Simulation summary

| Formula | System | Theory | Remark | Stable charge state at the VBM of Al₀.₂₅Ga₀.₇₅N [e] | Favored charge state under n-type-limit conditions, EF = EC of Al₀.₂₅Ga₀.₇₅N [e] |
|---|---|---|---|---|---|
| Si dangling bond with three N back-bonds where As replaces the Si, near the Si₃N₄/Al₀.₂₅Ga₀.₇₅N interface on the polar faces | N-face (0001̄) Al₀.₂₅Ga₀.₇₅N/a-Si₃N₄ interface 2, 1.0 Å into the Si₃N₄ | HSE | one site in one model; shallow levels aren't counted; includes a wider rearrangement of the stack | 1 | -2 |